1. zinc-blende AlAs [F-43m], O on As's site, charge +1, O relaxed off the site, no free-carrier scattering, 1e20 defects/cm³: PBEsol (partly with r2SCAN force constants) + T-matrix and Boltzmann transport (remark: the same calculation in r2SCAN missed its lab check on dopants that give free carriers) lattice thermal conductivity at 300 K (with only the defect's mass change) 48.0 W/(m K)
2. gas-phase reaction Pt(CO)2 → Pt(CO) + CO: ωB97M(2)//PBE0-D3(BJ) (remark: not checked against measurements) bond dissociation enthalpy at 298 K 203.1 kJ/mol
3. gas-phase reaction MoI2 → MoI + I: a collision-limit estimate on ωB97M(2)//PBE0-D3(BJ) (remark: not checked against measurements) log10 of an upper bound on the high-pressure rate constant in s⁻¹ (200 °C) -12.7, log10 of an upper bound on the high-pressure rate constant in s⁻¹ (300 °C) -7.8, log10 of an upper bound on the high-pressure rate constant in s⁻¹ (400 °C) -4.4
4. P in place of one Ni atom 2.1 Å below the Al/Ni-terminated NiAl(110) surface: rev-vdW-DF2 (remark: this method missed its lab check on pure metals) substitution energy (P taken from gaseous PH3 minus 3/2 H2, Ni returned to ferromagnetic solid Ni) 1.23 eV, segregation energy (from the like site 4.2 Å deep, negative if this site is favored) -0.66 eV
5. amorphous In-Ga-Zn oxide (In:Ga:Zn = 4:1:1), O atom (bonded to 3 In; 3.25 Å from the defect) at an O vacancy (charge +2; the missing O was bonded to 1 In, 1 Ga and 2 Zn; nearest metals In at 2.3 Å, Zn at 2.4 Å, Zn at 2.5 Å, Ga at 3.1 Å and Zn at 3.2 Å): HSE06 on r2SCAN geometries (remark: such values missed their lab check; a learned potential made the glass; includes a lasting rearrangement of the glass) quadrupole coupling C_Q of ¹⁷O 5.95 MHz
6. gallium(III) antimonide (GaSb) [F-43m, cubic], 1/2[1-10](111) slip, shuffle-set slip, εzz = +3% (z along the slip-plane normal), with the work term for the corresponding constant stress: PBEsol on r2SCAN geometries (remark: not checked against measurements) unstable stacking fault energy (also relaxed sideways) 792 mJ/m²
7. gas-phase reaction BBr3 → BBr2 + Br: ωB97M(2)//PBE0-D3(BJ) (remark: not checked against measurements) reaction enthalpy at 298 K 415.6 kJ/mol
8. elemental silver (Ag) [Fm-3m, cubic], exchange of a solute Hf atom with a neighboring Ag vacancy, jump distance 2.9 Å, fractional displacement (0, 0.5, 0.5): r2SCAN + a wind-force scattering model (remark: this method missed its lab check) electron-wind coefficient K, the wind's effective charge times the resistivity (negative if pushed along the electron flow) (current along the jump) -490 μΩ cm
9. a-WO3 with 4.1 OH/nm² (W native oxide model), bis(ethylcyclopentadienyl)ruthenium adsorbed on a full inhibitor layer of butylphosphonic acid (bound by BuPO3H2 + OH* → PC4H10O3* + H2O; 1.4 per nm²), 1.46 nm² of surface per supercell: transition-state theory on optB88-vdW//r2SCAN+rVV10 (remark: not checked against measurements; its electronic state is in doubt; one patch of a glass that a learned potential made; with estimated vibrations) Arrhenius activation energy of molecular desorption (250 °C) 1.23 eV, log10 of the rate constant of molecular desorption in s⁻¹ (150 °C) 3.6, log10 of the rate constant of molecular desorption in s⁻¹ (250 °C) 6.4, log10 of the rate constant of molecular desorption in s⁻¹ (350 °C) 8.3
10. the gas-phase ion-pair formation e⁻ + Sn(nBu)Cl3 → SnCl3⁻ + nBu⁺ (rearranged) + e⁻: r2SCAN-D4//ωB97X-D3(BJ) (remark: not checked against measurements) thermochemical threshold energy at 0 K 5.66 eV
11. CoO(100) at zero adsorbate coverage, ligand transfer O* + SF4 → O-SF3* + F*, which hands F to a top Co atom (originally bonded to 5 O), periodic surface cell, 1.42 nm² in area: HSE06-D3(BJ)//r2SCAN+rVV10 (remark: not checked against measurements; a surface atom is also pulled from its site) adsorption energy before reaction (negative if bound) -1.87 eV
12. Y on W's site in amorphous W2N, mean over sites: PBEsol on r2SCAN geometries (remark: not checked against measurements; a learned potential made the glass) substitution energy (against bulk Y and bulk W) 0.68 eV